First-principles data

near-interface V_Ga for SiO2 on polar-face GaN, 5.9 Å into the GaN from interface 1, the Ga face, (0001), of GaN against SiO2, at a site bonded to 4 N by HISS (remark: one site in one model; a metastable level in HSE06; the defect moves or rebonds away from this site; a broken-symmetry spin state; the same calculation in HSE06 missed its lab check) -> transition level above valence band of GaN (+2/+1) 0.38 eV
interstitial H near the interface of Si3N4 on the polar faces of GaN, 1.0 Å into the amorphous Si3N4 from interface 1, the Ga face, (0001), of GaN against Si3N4, bonded to 1 N at charge +1, bonded to 1 Si at charge -1 by r²SCAN (remark: one site in one model; one charge is only metastable; the defect moves or rebonds away from this site; the same calculation in HSE06 missed its lab check) -> transition level above valence band of GaN (+1/0) 3.71 eV
vacant O site near the boundary between Al2O3 and GaN(0001), 2.7 Å into the amorphous Al2O3 from interface 1, the Ga face, (0001), of GaN against Al2O3 by r²SCAN (remark: one site in one model; one charge is only metastable; a nearby site is lower; a lower state of another sort isn't counted; the carrier is trapped on other atoms nearby; the same calculation in HSE06 missed its lab check) -> transition level above valence band of GaN (+1/0) 2.42 eV
Ga vacancy near the Al2SiO5/GaN(0001) interface, 3.5 Å into the GaN from interface 1, the Ga face, (0001), of GaN against Al2SiO5, at a site bonded to 4 N by TASK (remark: one site in one model; a metastable level in HSE06; includes a wider rearrangement of the stack; the same calculation in HSE06 missed its lab check) -> transition level above valence band of GaN (+1/0) 1.46 eV